TiSTe, 2D sheet, biaxial in-plane strain ε = +3% by PET-OMAD-S (machine-learned potential) -> energy relative to the unstrained cell 14.94 meV/atom, mean in-plane stress, positive in tension 2.073 N/m
Mo2WS5Se [P3m1] by LDA -> mean electron effective mass 0.57 m_e